First-principles data

OH-terminated α-cristobalite SiO2(101) with 4.9 single Si-OH groups per nm², band of the O-H stretch of OH bonded to Hf and Si (one mode per cell) at the reacting site before the step O-HfCl2(OH)* + H2O → O-HfCl(OH)2* + HCl (earlier: HfCl4 binds at O-H and loses Cl as HCl, then H2O replaces the grafted group's Cl with OH, releasing HCl), slab model with a cell area of 1.6 nm² / rev-vdW-DF2 (remark: not checked against measurements) / infrared intensity (per cell, field normal to the surface) 6.3 km/mol